Task: estimate the r²SCAN+D3(BJ) result for Ba$_4$Hf$_3$O$_{10}$ (I4/mmm, tetragonal) (at 8 GPa) (remark: without LO-TO splitting).
Answer: highest-frequency Γ mode without LO–TO splitting 770 cm⁻¹